cubic O₃Y₂ (space group Ia-3), F substituting for O / DFT-HSE06 / nearest-neighbour distance d_NN of F (neighbour: Y), charge +1 2.35 Å / fluorine displacement from the lattice site in the +1 charge state 0.06 Å / nearest-neighbour distance d_NN of F (neighbour: Y), charge 0 2.34 Å / fluorine displacement from the lattice site in the 0 charge state 0.08 Å / nearest-neighbour distance d_NN of F (neighbour: Y), charge -1 2.25 Å / fluorine displacement from the lattice site in the -1 charge state 0.31 Å